First-principles data

LDA run on 2D α-In2Se3-like GaInSe2Te with the bottom-to-top atomic sequence Se-Ga-Te-In-Se, top-tetrahedral reversed form strained to the lattice of the bottom-tetrahedral polar form (remark: not checked against measurements) finished: electrostatic potential step ΔV (upper minus lower vacuum) = 0.935 V
rev-vdW-DF2 run on monolayer PtSe2 on a polar monolayer of α-In2Se3-type In2Te3, 2×2 on √3×√3 cells, rotated by 30°, the polar layer strained to fit, the polar layer's dipole away from PtSe2, which lies on its sixfold side (remark: not checked against measurements) finished: electrostatic potential step ΔV (upper minus lower vacuum) = -0.958 V